Relaxed structures from a DFT study of Sn on Ga's site at the Ga core of the Lomer edge dislocation in GaAs (F-43m)

They can include metastable forms and reference structures, such as a clean host or a free molecule. Learned potentials proposed many of the starting structures, and made any amorphous part.

The defect in the dipole's cell (As280Ga279Sn, net moment 1 μB), relaxed in r2SCAN:
560
Lattice="19.9079 -20.1493 -2.0116 19.9108 20.1493 1.9971 0 0 16.0337" pbc="T T T"
Ga 19.948 -18.001 -0.008
As 22.044 -16.563 -0.009
As 18.079 -16.501 -0.007
Ga 24.436 -12.284 -0.009
Ga 20.448 -12.245 -0.007
Ga 16.549 -12.143 -0.006
Ga 12.632 -11.982 -0.005
As 26.513 -10.888 -0.011
As 18.535 -10.754 -0.006
As 22.46 -10.809 -0.008
As 10.616 -10.676 -0.003
As 14.64 -10.68 -0.005
Ga 8.622 -6.687 0.002
Ga 12.603 -6.682 -0.003
Ga 16.51 -6.57 -0.002
Ga 20.382 -6.478 -0.007
Ga 24.392 -6.468 -0.009
Ga 28.481 -6.385 -0.011
Ga 32.573 -6.384 -0.012
As 10.61 -5.381 0.011
As 6.719 -5.233 0.004
As 14.511 -5.232 0.002
As 18.364 -5.041 -0.004
As 22.328 -5.028 -0.008
As 26.367 -4.976 -0.009
As 34.685 -4.975 -0.014
As 30.526 -4.865 -0.011
Ga 9.388 -1.221 0.015
Ga 11.821 -1.207 0.043
Ga 5.538 -0.823 0.002
Ga 15.691 -0.816 0.002
Ga 1.532 -0.741 0
Ga 19.703 -0.741 -0.006
Ga 23.738 -0.697 -0.007
Ga 37.316 -0.697 -0.015
Ga 27.809 -0.624 -0.01
Ga 33.243 -0.623 -0.012
As 19.552 -19.401 1.996
Ga 18.299 -15.089 1.997
Ga 22.259 -15.14 1.995
As 20.335 -13.666 1.997
As 24.348 -13.738 1.994
As 16.478 -13.519 1.998
Ga 18.538 -9.362 1.998
Ga 22.465 -9.364 1.996
Ga 26.507 -9.398 1.993
Ga 30.526 -9.4 1.993
Ga 10.616 -9.335 2.001
Ga 14.631 -9.336 2
As 8.603 -8.024 2.005
As 12.627 -8.02 2.002
As 16.582 -7.936 2.001
As 20.477 -7.9 1.997
As 24.472 -7.929 1.995
As 28.511 -7.882 1.993
Ga 10.613 -4.031 2.005
Ga 6.836 -3.863 2.003
Ga 14.396 -3.859 2.001
Ga 18.172 -3.624 1.998
Ga 22.142 -3.595 1.996
Ga 26.233 -3.518 1.995
Ga 34.82 -3.517 1.991
Ga 30.527 -3.366 1.993
As 8.788 -2.516 2.004
As 12.44 -2.517 2.012
As 5.113 -2.215 2.005
As 16.118 -2.212 2.001
As 20.056 -2.146 1.997
As 24.066 -2.117 1.997
As 36.987 -2.116 1.989
As 28.224 -2.017 1.994
As 32.827 -2.017 1.992
Ga 8.183 1.918 2.007
Ga 13.047 1.923 2.005
Ga 4.053 2.102 2.005
Ga 17.181 2.105 1.999
Ga 21.195 2.148 1.998
Ga 25.119 2.211 1.995
Ga 35.934 2.211 1.991
Ga 28.792 2.677 1.995
Ga 32.26 2.676 1.991
As 10.617 3.11 2.002
As 6.241 3.471 2.002
As 14.993 3.472 1.999
As 19.099 3.587 1.999
As 23.063 3.648 1.996
As 26.769 3.932 1.995
As 34.283 3.931 1.991
As 30.526 4.274 1.993
Ga 8.604 7.721 2.002
Ga 12.633 7.724 2.002
Ga 16.709 7.869 2.001
Ga 20.696 7.906 1.997
Ga 24.594 8.007 1.996
Ga 28.51 8.168 1.994
As 10.618 9.243 2.001
As 14.631 9.263 2
As 18.685 9.343 1.998
As 22.608 9.397 1.996
As 26.503 9.469 1.995
Ga 24.632 13.58 1.997
Ga 16.753 13.683 1.999
Ga 20.763 13.673 1.997
As 18.816 15.123 1.998
As 22.779 15.11 1.998
Ga 19.948 -18.001 4
As 22.044 -16.563 3.999
As 18.079 -16.501 4.001
Ga 24.436 -12.284 3.998
Ga 20.448 -12.246 4.001
Ga 16.549 -12.144 4.002
Ga 12.632 -11.982 4.004
As 26.513 -10.888 3.997
As 18.536 -10.755 4.001
As 22.46 -10.81 4
As 10.616 -10.676 4.005
As 14.64 -10.681 4.003
Ga 8.628 -6.678 4.006
Ga 12.601 -6.675 4.004
Ga 16.504 -6.563 4.003
Ga 20.378 -6.475 4.001
Ga 24.391 -6.467 3.999
Ga 28.48 -6.384 3.998
Ga 32.573 -6.384 3.996
As 10.614 -5.367 4.005
As 6.725 -5.225 4.006
As 14.506 -5.223 4.003
As 18.361 -5.038 4.002
As 22.327 -5.027 4
As 26.366 -4.976 3.999
As 34.686 -4.975 3.995
As 30.526 -4.865 3.997
Ga 9.396 -1.231 4.005
Ga 11.83 -1.228 4.004
Ga 5.546 -0.819 4.006
Ga 15.683 -0.815 4.002
Ga 1.534 -0.74 4.008
Ga 19.699 -0.739 4.001
Ga 23.736 -0.697 4.001
Ga 37.317 -0.696 3.993
Ga 27.808 -0.623 3.998
Ga 33.243 -0.623 3.996
As 7.746 0.531 4.006
As 13.483 0.533 4.003
As 3.674 0.698 4.008
As 17.558 0.7 4.001
As 21.59 0.748 4.001
As 25.618 0.83 3.999
As 35.435 0.83 3.995
As 29.282 1.34 3.999
As 31.77 1.339 3.996
Ga 10.618 4.641 4.004
Ga 6.405 4.915 4.006
Ga 14.83 4.917 4.003
Ga 18.884 5.011 4.002
Ga 22.843 5.06 4
Ga 26.679 5.303 3.999
Ga 34.374 5.302 3.995
Ga 30.527 5.573 3.997
As 8.584 6.214 4.005
As 12.651 6.216 4.004
As 16.796 6.413 4.003
As 20.808 6.484 4
As 24.664 6.631 3.999
As 28.517 6.835 3.998
As 32.536 6.835 3.996
Ga 14.638 10.754 4.004
Ga 18.68 10.788 4.002
Ga 22.605 10.789 4.001
Ga 26.509 10.811 4.001
As 16.672 12.223 4.003
As 24.56 12.214 4.002
As 12.633 12.268 4.004
As 20.666 12.251 4.002
Ga 22.971 16.524 4.001
Ga 19.003 16.555 4.002
As 21.088 18.004 4.001
As 19.55 -19.401 6.004
Ga 18.299 -15.089 6.005
Ga 22.259 -15.139 6.002
As 20.335 -13.666 6.005
As 24.347 -13.737 6.002
As 16.478 -13.519 6.006
Ga 18.538 -9.362 6.005
Ga 22.465 -9.365 6.004
Ga 26.507 -9.398 6.001
Ga 10.616 -9.335 6.008
Ga 14.631 -9.336 6.006
As 8.603 -8.024 6.006
As 12.627 -8.02 6.006
As 16.582 -7.936 6.004
As 20.477 -7.901 6.004
As 24.473 -7.929 6.003
As 28.511 -7.882 6.001
Ga 10.613 -4.031 6.004
Ga 6.836 -3.862 6.008
Ga 14.396 -3.859 6.006
Ga 18.172 -3.624 6.005
Ga 22.142 -3.595 6.003
Ga 26.233 -3.518 6.003
Ga 34.82 -3.517 5.999
Ga 30.527 -3.366 6.001
As 8.789 -2.515 6.005
As 12.44 -2.517 5.997
As 5.114 -2.214 6.009
As 16.118 -2.212 6.004
As 20.056 -2.146 6.004
As 24.066 -2.117 6.005
As 36.987 -2.116 5.997
As 28.224 -2.017 6.002
As 32.827 -2.017 6
Ga 8.183 1.918 6.005
Ga 13.048 1.924 6.001
Ga 4.053 2.102 6.011
Ga 17.181 2.105 6.003
Ga 21.195 2.149 6.005
Ga 25.119 2.211 6.003
Ga 35.934 2.211 5.999
Ga 28.792 2.677 6.003
Ga 32.26 2.676 5.999
As 10.617 3.11 6.007
As 6.241 3.471 6.01
As 14.993 3.473 6.006
As 19.099 3.587 6.006
As 23.063 3.649 6.004
As 26.769 3.932 6.003
As 34.283 3.931 6
As 30.526 4.274 6.001
Ga 8.604 7.721 6.008
Ga 12.633 7.724 6.006
Ga 16.709 7.869 6.005
Ga 20.695 7.905 6.004
Ga 24.593 8.005 6.004
Ga 28.511 8.168 6.002
As 10.618 9.243 6.008
As 14.631 9.263 6.008
As 18.684 9.342 6.005
As 22.607 9.396 6.004
As 26.501 9.466 6.003
Ga 24.638 13.585 6.003
Ga 16.754 13.684 6.007
Ga 20.765 13.674 6.006
As 18.817 15.123 6.006
As 22.781 15.111 6.005
Ga 19.947 -18.001 8.008
As 22.042 -16.562 8.007
As 18.079 -16.5 8.01
Ga 24.437 -12.284 8.006
Ga 20.448 -12.245 8.009
Ga 16.549 -12.143 8.01
Ga 12.632 -11.982 8.012
As 26.513 -10.888 8.006
As 18.535 -10.754 8.009
As 22.46 -10.81 8.008
As 10.616 -10.676 8.012
As 14.64 -10.68 8.01
Ga 8.623 -6.687 8.009
Ga 12.604 -6.682 8.011
Ga 16.51 -6.57 8.008
Ga 20.382 -6.478 8.008
Ga 24.392 -6.468 8.007
Ga 28.481 -6.385 8.006
Ga 32.573 -6.384 8.005
As 10.611 -5.38 7.998
As 6.719 -5.232 8.007
As 14.511 -5.231 8.005
As 18.364 -5.041 8.007
As 22.328 -5.028 8.007
As 26.367 -4.976 8.008
As 34.685 -4.976 8.003
As 30.526 -4.865 8.005
Ga 9.389 -1.221 7.995
Ga 11.822 -1.207 7.966
Ga 5.538 -0.823 8.011
Ga 15.691 -0.816 8.003
Ga 1.532 -0.741 8.015
Ga 19.703 -0.741 8.008
Ga 23.738 -0.697 8.009
Ga 37.316 -0.697 8.002
Ga 27.809 -0.624 8.006
Ga 33.243 -0.623 8.005
As 7.738 0.534 8.009
As 13.489 0.537 8.007
As 3.671 0.699 8.015
As 17.561 0.7 8.007
As 21.592 0.748 8.009
As 25.619 0.83 8.008
As 35.434 0.83 8.003
As 29.282 1.34 8.007
As 31.77 1.339 8.004
Ga 10.619 4.644 8.005
Ga 6.405 4.916 8.012
Ga 14.834 4.926 8.003
Ga 18.886 5.012 8.009
Ga 22.844 5.061 8.008
Ga 26.679 5.303 8.007
Ga 34.374 5.302 8.004
Ga 30.527 5.573 8.006
As 8.584 6.215 8.013
As 12.652 6.218 8.011
As 16.8 6.417 8.009
As 20.809 6.485 8.009
As 24.664 6.631 8.009
As 28.517 6.835 8.007
As 32.536 6.835 8.005
Ga 10.618 10.749 8.012
Ga 14.638 10.753 8.012
Ga 18.679 10.787 8.01
Ga 22.605 10.789 8.008
Ga 26.509 10.811 8.006
As 16.672 12.222 8.011
As 20.666 12.25 8.009
As 24.56 12.214 8.005
As 12.633 12.268 8.012
Ga 22.972 16.524 8.008
Ga 19.003 16.555 8.01
As 21.088 18.003 8.009
As 12.452 -2.573 9.917
As 19.545 -19.4 10.013
Ga 18.3 -15.089 10.014
Ga 22.259 -15.14 10.012
As 20.335 -13.666 10.013
As 24.348 -13.738 10.011
As 16.478 -13.519 10.014
Ga 18.539 -9.363 10.014
Ga 22.466 -9.365 10.012
Ga 26.507 -9.398 10.01
Ga 10.615 -9.337 10.017
Ga 14.632 -9.338 10.015
As 8.605 -8.021 10.017
As 12.626 -8.022 10.014
As 16.583 -7.937 10.013
As 20.478 -7.901 10.012
As 24.473 -7.929 10.011
As 28.511 -7.882 10.01
Ga 10.603 -4.067 10.006
Ga 6.815 -3.88 10.012
Ga 14.436 -3.887 10.018
Ga 18.185 -3.633 10.012
Ga 22.146 -3.597 10.012
Ga 26.234 -3.519 10.012
Ga 34.82 -3.518 10.007
Ga 30.527 -3.367 10.01
As 8.783 -2.545 9.977
As 5.108 -2.216 10.015
As 16.131 -2.216 10.005
As 20.062 -2.146 10.012
As 24.068 -2.117 10.013
As 36.986 -2.116 10.006
As 28.226 -2.017 10.01
As 32.827 -2.017 10.009
Ga 8.18 1.921 10.002
Ga 13.047 1.956 9.98
Ga 4.049 2.102 10.018
Ga 17.187 2.105 10.008
Ga 21.198 2.148 10.013
Ga 25.121 2.211 10.012
Ga 35.933 2.211 10.007
Ga 28.792 2.677 10.012
Ga 32.26 2.676 10.008
As 10.617 3.116 10.016
As 6.239 3.474 10.017
As 15.002 3.486 10.009
As 19.103 3.589 10.014
As 23.064 3.649 10.013
As 26.77 3.932 10.012
As 34.283 3.931 10.008
As 30.526 4.274 10.01
Ga 8.604 7.722 10.017
Ga 12.634 7.725 10.015
Ga 16.709 7.868 10.015
Ga 20.696 7.906 10.013
Ga 24.594 8.007 10.013
Ga 28.511 8.168 10.011
As 10.618 9.243 10.017
As 14.632 9.263 10.016
As 18.684 9.342 10.014
As 22.608 9.397 10.012
As 26.503 9.469 10.012
Ga 24.632 13.58 10.009
Ga 16.753 13.683 10.015
Ga 20.763 13.673 10.013
As 18.816 15.123 10.014
As 22.779 15.11 10.011
Ga 19.947 -18.001 12.017
As 22.042 -16.561 12.016
As 18.079 -16.5 12.018
Ga 24.437 -12.285 12.015
Ga 20.449 -12.245 12.018
Ga 16.549 -12.144 12.019
Ga 12.632 -11.982 12.02
As 26.513 -10.888 12.014
As 18.535 -10.754 12.018
As 22.461 -10.81 12.017
As 10.616 -10.676 12.021
As 14.64 -10.681 12.02
Ga 8.626 -6.683 12.022
Ga 12.602 -6.69 12.021
Ga 16.516 -6.574 12.019
Ga 20.384 -6.48 12.017
Ga 24.393 -6.468 12.015
Ga 28.481 -6.385 12.015
Ga 32.573 -6.384 12.013
As 10.618 -5.374 12.022
As 6.722 -5.23 12.022
As 14.511 -5.24 12.02
As 18.367 -5.041 12.018
As 22.329 -5.028 12.016
As 26.368 -4.976 12.016
As 34.685 -4.976 12.012
As 30.527 -4.865 12.014
Ga 9.166 -1.309 12.022
Sn 11.797 -1.196 12.022
Ga 5.505 -0.827 12.023
Ga 15.753 -0.843 12.019
Ga 1.522 -0.743 12.025
Ga 19.716 -0.743 12.018
Ga 23.742 -0.698 12.018
Ga 37.313 -0.697 12.01
Ga 27.811 -0.624 12.015
Ga 33.242 -0.623 12.013
As 7.692 0.567 12.023
As 13.604 0.634 12.02
As 3.654 0.704 12.024
As 17.583 0.71 12.018
As 21.6 0.75 12.018
As 25.622 0.83 12.016
As 35.432 0.83 12.012
As 29.282 1.34 12.016
As 31.77 1.34 12.012
Ga 10.621 4.647 12.021
Ga 6.406 4.916 12.023
Ga 14.831 4.923 12.019
Ga 18.885 5.011 12.019
Ga 22.844 5.061 12.017
Ga 26.679 5.303 12.016
Ga 34.374 5.303 12.012
Ga 30.527 5.573 12.014
As 8.585 6.215 12.022
As 12.653 6.219 12.021
As 16.798 6.415 12.02
As 20.809 6.485 12.017
As 24.665 6.631 12.017
As 28.517 6.835 12.015
As 32.537 6.835 12.013
Ga 10.619 10.749 12.021
Ga 14.638 10.753 12.021
Ga 18.679 10.786 12.018
Ga 22.605 10.789 12.017
Ga 26.511 10.812 12.016
As 16.672 12.222 12.019
As 20.666 12.25 12.018
As 24.56 12.214 12.015
As 12.633 12.268 12.021
Ga 22.966 16.519 12.016
Ga 19.001 16.554 12.018
As 21.085 18.003 12.017
As 19.55 -19.401 14.021
Ga 18.299 -15.089 14.023
Ga 22.259 -15.139 14.021
As 20.334 -13.665 14.022
As 24.347 -13.737 14.02
As 16.478 -13.519 14.023
Ga 18.539 -9.363 14.023
Ga 22.466 -9.365 14.021
Ga 26.507 -9.398 14.019
Ga 10.615 -9.337 14.026
Ga 14.632 -9.338 14.024
As 8.605 -8.021 14.027
As 12.626 -8.022 14.027
As 16.583 -7.936 14.025
As 20.478 -7.901 14.022
As 24.473 -7.929 14.02
As 28.511 -7.882 14.019
Ga 10.602 -4.068 14.038
Ga 6.814 -3.881 14.032
Ga 14.436 -3.887 14.023
Ga 18.185 -3.633 14.024
Ga 22.146 -3.597 14.021
Ga 26.234 -3.519 14.021
Ga 34.82 -3.518 14.016
Ga 30.527 -3.367 14.018
As 5.108 -2.216 14.031
As 16.131 -2.215 14.034
As 20.062 -2.146 14.023
As 24.068 -2.117 14.022
As 36.985 -2.116 14.015
As 28.226 -2.017 14.019
As 32.827 -2.017 14.017
Ga 8.18 1.921 14.042
Ga 4.049 2.102 14.031
Ga 17.187 2.105 14.027
Ga 21.198 2.148 14.023
Ga 25.121 2.211 14.021
Ga 35.933 2.211 14.016
Ga 28.792 2.677 14.02
Ga 32.26 2.676 14.017
As 10.617 3.116 14.027
As 6.239 3.474 14.028
As 15.003 3.486 14.031
As 19.103 3.589 14.024
As 23.064 3.65 14.021
As 26.77 3.932 14.02
As 34.283 3.931 14.017
As 30.526 4.275 14.018
Ga 8.604 7.722 14.027
Ga 12.634 7.725 14.027
Ga 16.708 7.868 14.025
Ga 20.695 7.905 14.022
Ga 24.593 8.006 14.021
Ga 28.51 8.167 14.019
As 10.618 9.243 14.026
As 14.632 9.263 14.025
As 18.684 9.341 14.023
As 22.608 9.396 14.021
As 26.502 9.468 14.02
Ga 24.633 13.58 14.02
Ga 16.753 13.683 14.024
Ga 20.763 13.672 14.022
As 18.816 15.123 14.023
As 22.779 15.109 14.021
As 12.452 -2.574 14.126
As 8.782 -2.545 14.066
Ga 13.048 1.957 14.06
As 7.737 0.534 16.036
As 13.488 0.536 16.033
As 3.671 0.699 16.034
As 17.561 0.7 16.028
As 21.592 0.748 16.027
As 25.619 0.83 16.025
As 35.434 0.83 16.02
As 29.282 1.34 16.024
As 31.77 1.339 16.021
Ga 10.619 4.644 16.037
Ga 6.405 4.916 16.034
Ga 14.834 4.926 16.037
Ga 18.886 5.012 16.029
Ga 22.844 5.061 16.026
Ga 26.679 5.303 16.025
Ga 34.374 5.303 16.021
Ga 30.527 5.573 16.023
As 8.584 6.215 16.031
As 12.652 6.218 16.031
As 16.8 6.417 16.031
As 20.809 6.485 16.026
As 24.665 6.631 16.025
As 28.517 6.835 16.024
As 32.536 6.835 16.022
Ga 10.619 10.749 16.03
Ga 14.638 10.753 16.03
Ga 18.679 10.786 16.027
Ga 22.605 10.788 16.025
Ga 26.51 10.812 16.024
As 16.672 12.222 16.028
As 20.666 12.25 16.027
As 24.56 12.214 16.025
As 12.633 12.268 16.029
Ga 22.966 16.519 16.027
Ga 19.001 16.554 16.028
As 21.085 18.003 16.027
